DFT results

barium ditelluride (space group I4/mcm), -1% (001) biaxial strain
functional: PBEsol
remark: doubtful: the gap is so narrow that the bands may be inverted
effective mass of electrons: 0.34 m_e

MgZnSe2 (space group R-3m), at 1 GPa
functional: HSE06@PBE
calculated band gap E_g: 1.11 eV

NiFe (space group R-3m), +0.5% biaxial strain in the (0001) plane
functional: PBEsol
magnetization M: 1.55 μ_B/atom
measured: unstrained Fe0.5Ni0.5 (alloy, Fm-3m): saturation moment per atom 1.56 μB (single crystal, 300 K, disordered, volume magnetization)

Sc5Ni2In4 (space group Pbam)
functional: PBE
cell volume per atom: 20.1 Å3/atom

SnSi3O8 (space group Immm)
functional: PBE
remark: without LO-TO splitting
highest optical phonon frequency at Γ: 887 1/cm

Os2FeSn (space group Fm-3m)
functional: PBEsol
calculated band gap E_g: 0.00 eV

NbWMo2 (space group Pm)
functional: PBE
a: 5.322 Å
cell parameter along the b axis: 4.526 Å
lattice constant c: 5.527 Å
volumetric mass density: 11.87 g/cm³
nearest-neighbor distance averaged over all atoms: 2.745 Å
β (conventional cell): 100.0 degrees

cubic perovskite rubidium cobalt trifluoride
functional: RPBE
largest local spin magnetic moment μ_spin: 2.577 μ_B
measured: RbCoF3 (phase not stated): ordered moment 3 μB (for Co, 4.2 K)

BaCd2P2 (space group P-3m1)
functional: PBE
cell volume per atom: 26.1 Å3/atom

Al7PAs6 (space group Imm2), -1% (001) biaxial strain
functional: PET-OMat-S (machine-learned potential)
energy difference ΔE with respect to the unstrained lattice: 1.595 meV atom⁻¹
mean biaxial stress (tension positive): -1.118 GPa

LiTi3S6 (space group P-3m1), +1% (0001) biaxial strain
functional: GFN1-xTB (tight binding)
remark: doubtful: it relaxed to a cell whose proportions differ from the given one's by over 8%
cell volume per atom: 16.3 Å3/atom

SnSiO4 (space group Cc), +2.4% [010] uniaxial strain, lateral dimensions fixed
functional: r2SCAN
calculated band gap E_g: 3.66 eV